{"formula": "Se4Sn5", "sg": "P21/c", "xc": "Meep, on r2SCAN+rVV10 with the gap of HSE06", "WGP ER (λ = 193 nm) [dB]": 13.7, "transmission of the wire grid at 193 nm [%]": 29}
{"formula": "GeInNaSe4", "sg": "P21/c", "xc": "r2SCAN+rVV10", "crystal density [g/cm3]": 4.24, "energy relative to the most stable decomposition products [meV atom⁻¹]": 53, "crystal binding energy relative to isolated atoms [eV atom⁻¹]": 3.31}
{"formula": "LaAgF4", "sg": "P-6", "xc": "r2SCAN", "calculated direct gap Eg^dir [eV]": 3.37}
{"formula": "BiAl2S4", "sg": "P4/nnc", "xc": "DD-r2SCANH with spin-orbit coupling", "DD-r²SCANH direct–fundamental gap difference Eg,dir − Eg [eV]": 0.09}
{"formula": "Hf2Hg", "sg": "I4/mmm", "xc": "r2SCAN", "enthalpy of formation [eV atom⁻¹]": -0.17}
{"formula": "Au3Bi4Nd3", "sg": "I-43d", "xc": "r2SCAN+rVV10", "V/N [Å3/atom]": 26.6}
{"formula": "layered perovskite Ca3O7Ti2", "xc": "r2SCAN", "V/N [Å3/atom]": 11.9}
{"formula": "Ag4MgSc3", "sg": "P4/mmm", "case": "gap: HSE06, wavelength: 193, period: 100, width: 30, height: 150", "xc": "r2SCAN, with independent particles", "film refractive index at 193 nm": 1.48, "optical constant k of the film at 193 nm": 2.09}
{"formula": "Ti3VMo", "sg": "P21/m", "case": "(100) surface", "xc": "r2SCAN", "WF [eV]": 3.59}
{"formula": "Al2BeN4Si", "sg": "I-42m", "xc": "G0W0 from r2SCAN, with spin-orbit coupling where it matters, at 300 K", "p-type DOS effective mass md* at the G₀W₀ level [m_e]": 6.83}
{"formula": "diphosphorus pentaselenide(031)", "sg": "P21/c", "xc": "r2SCAN+rVV10", "surface energy [J/m2]": 0.18}
{"formula": "Cd2Hg2MgTe5", "sg": "I-4m2", "xc": "r2SCAN+rVV10 with independent particles and G0W0's gap, where absorption reaches 1 per μm", "photon energy at which the absorption coefficient reaches 1 μm⁻¹ [eV]": 1.22}
{"formula": "Mg4CdS5", "sg": "R3m", "xc": "HSE06", "calculated band gap Eg [eV]": 3.34}
{"formula": "ditin trioxide", "sg": "P21/c", "case": "temperature: 300", "xc": "HSE06+D3", "phonon thermal conductivity in the direction of highest conductivity at 300 K from HSE06 Boltzmann transport calculations [W/(m K)]": 13.67, "average lattice thermal conductivity without isotope scattering at 300 K from the Boltzmann transport equation using HSE06 [W/(m K)]": 9.66, "fractional four-phonon scattering rate Γ4/Γ_tot of heat-carrying phonons at 300 K from the HSE06 Boltzmann transport equation (BTE) [%]": 3.8, "phonon MFP at 50% of cumulative κL at 300 K from the HSE06 Boltzmann transport equation [nm]": 86.6, "HSE06 lattice thermal conductivity in the a direction at 300 K from the phonon BTE [W/(m K)]": 4.49, "lattice thermal conductivity along the b axis at 300 K from the Boltzmann transport equation with HSE06 [W/(m K)]": 10.43}
{"formula": "melilite-type Ca2Ge2O7Zn(201)", "xc": "r2SCAN", "surface energy [J/m2]": 0.90}
{"formula": "Se4SnZr", "sg": "Imm2", "xc": "phonons at Γ and the response to a field (r2SCAN)", "low-frequency dielectric constant used as input to AMSET": 19.6, "effective polar-mode energy Epo [meV]": 18}